## cubic copper disulfide (CuS$_{2}$) (Pa$\bar{3}$, #205), neutral native S interstitial ($\mathrm{S_{i}}$), sulfur-rich, 24 atoms/cell
DFT-PBE results
formation energy E$_{f}$: 2.6 eV

## hexagonal zirconium nitride (ZrN) (P6$_{3}$/mmc, #194), neutral N vacancy ($\mathrm{V_{N}}$), 36-atom supercell at +1.5% equibiaxial strain parallel to (0001), Zr-rich growth conditions
DFT-PBEsol results
formation energy E$_{f}$: -0.3 eV

## tetragonal SrCu$_{2}$Sb$_{2}$ (P4/nmm, #129), neutral Cu vacancy ($\mathrm{V_{Cu}}$) (5-fold site), supercell size: 30 atoms, reference: pure elements
DFT-PBE results
remark: doubtful: it includes the strain energy of another functional's geometry
formation energy E$_{f}$: -0.2 eV

## orthorhombic Ga$_{2}$AlAs$_{2}$Sb (Imm2, #44), neutral As vacancy ($\mathrm{V_{As}}$) (next to 4 Ga), supercell size: 30 atoms, reference: pure elements
SevenNet-l3i5 (machine-learned potential) results
formation energy E$_{f}$: 2.5 eV

## InGaAl2N4 (I-4), neutral In vacancy, 32-atom cell, from the pure elements
DFT-PBE results
formation energy E$_{f}$: 5.2 eV

## rhombohedral RuCuAl$_{4}$ (R$\bar{3}$m, #166), neutral Ru vacancy ($\mathrm{V_{Ru}}$), supercell size: 24 atoms, reference: pure elements
rev-vdW-DF2 results
remark: doubtful: it includes the strain energy of another functional's geometry
formation energy E$_{f}$: 1.4 eV

## trigonal PtSeTe (P3m1, #156), neutral Pt-on-Te antisite ($\mathrm{Pt_{Te}}$), supercell size: 27 atoms, reference: pure elements
DFT-PBE results
formation energy E$_{f}$: 0.8 eV

## triclinic Si$_{2}$GeN$_{4}$ (P1, #1), neutral N vacancy ($\mathrm{V_{N}}$) (site 6 of 16), supercell size: 28 atoms, reference: pure elements
DFT-r2SCAN results
remark: doubtful
formation energy E$_{f}$: 6.0 eV

## delafossite CuInO2 (R-3m), neutral Cu-on-In antisite, 28-atom cell, from the pure elements
DFT-PBEsol results
formation energy E$_{f}$: 3.0 eV

## Hf3ZrN4 (Pm-3m), neutral Zr-on-Hf antisite, 32-atom cell, from the pure elements
PET-OMAD-S (machine-learned potential) results
formation energy E$_{f}$: -0.1 eV

## Ga5P2As3 (Cm), neutral As-on-P antisite, 30-atom cell, from the pure elements
revTPSS results
remark: doubtful: it includes the strain energy of another functional's geometry
formation energy E$_{f}$: 0.1 eV

## Ti3HfCN3 (R3m), neutral Hf vacancy, 32-atom cell, from the pure elements
DFT-r2SCAN results
formation energy E$_{f}$: 4.7 eV

## moissanite-6H (silicon carbide), neutral C vacancy ($\mathrm{V_{C}}$) (site 3 of 3), carbon-rich, 48 atoms/cell
PET-OMAD-S (machine-learned potential) results
formation energy E$_{f}$: 3.2 eV

## tetragonal IrCu$_{7}$ (P4/mmm, #123), neutral Cu vacancy ($\mathrm{V_{Cu}}$) (site 1 of 4), copper-rich, 32 atoms/cell
DFT-PBEsol results
formation energy E$_{f}$: 1.5 eV

## monoclinic GST (Ge$_{2}$Sb$_{2}$Te$_{5}$) (Cm, #8), neutral Te vacancy ($\mathrm{V_{Te}}$) (site 3 of 5), supercell size: 36 atoms, reference: pure elements
r2SCAN+SOC results
remark: doubtful: it includes the strain energy of another functional's geometry
formation energy E$_{f}$: 1.4 eV

## trigonal ordered Cd$_{0.25}$Zn$_{0.75}$O (P3m1, #156), neutral Cd vacancy ($\mathrm{V_{Cd}}$), supercell size: 32 atoms, reference: pure elements
revPBE+D3(BJ) results
remark: doubtful: it includes the strain energy of another functional's geometry
formation energy E$_{f}$: 4.9 eV

## Pb4SnS2Se3 (C2/m), neutral O interstitial, 30-atom cell, from the pure elements
MACE-MPA-0 (machine-learned potential) results
formation energy E$_{f}$: -0.8 eV

## tetragonal BaIn$_{2}$SiGe (I4mm, #107), neutral Ge vacancy ($\mathrm{V_{Ge}}$), supercell size: 25 atoms, reference: pure elements
PW91 results
remark: doubtful: it includes the strain energy of another functional's geometry
formation energy E$_{f}$: -0.1 eV

## vacancy-ordered double perovskite Rb2WCl6 (Fm-3m), neutral Rb vacancy, 36-atom cell, from the pure elements
DFT-r2SCAN results
formation energy E$_{f}$: 3.1 eV

## Ge2SiN4 (R3m), neutral N vacancy (site 3 of 4), 28-atom cell, from the pure elements
MACE-MPA-0+D3(BJ) (machine-learned potential) results
formation energy E$_{f}$: 4.0 eV

## rhombohedral potassium bismuth sulfide (KBiS$_{2}$) (R$\bar{3}$m, #166), neutral Cu interstitial defect ($\mathrm{Cu_{i}}$), supercell size: 28 atoms, reference: pure elements
rev-vdW-DF2 results
remark: doubtful: it includes the strain energy of another functional's geometry
formation energy E$_{f}$: 1.8 eV

## tetragonal Sr$_{2}$TiNbO$_{6}$ (P4/mmm, #123), neutral O vacancy ($\mathrm{V_{O}}$) (next to 1 Nb and 1 Ti), supercell size: 30 atoms, reference: pure elements
r2SCAN+D3(BJ)-ATM results
remark: doubtful: it includes the strain energy of another functional's geometry
formation energy E$_{f}$: 6.7 eV

## Ga5AlAs6 (P3m1), neutral Al-on-Ga antisite (site 3 of 5), 36-atom cell, from the pure elements
DFT-PBEsol results
remark: doubtful
formation energy E$_{f}$: -0.2 eV

## trigonal ordered Cd$_{0.5}$Hg$_{0.5}$Te (P3m1, #156), neutral Cd vacancy ($\mathrm{V_{Cd}}$), supercell size: 36 atoms, reference: pure elements
r2SCAN+D4 results
remark: doubtful: it includes the strain energy of another functional's geometry
formation energy E$_{f}$: 2.6 eV